Calculations on a strontium-on-calcium substitution (Sr(Ca)) in Ca2PtNi3 (R-3m, #166) (1 in 8) with HSE06 yield a density of states within about 0.4 eV of the Fermi energy of 0.421 states/eV per atom.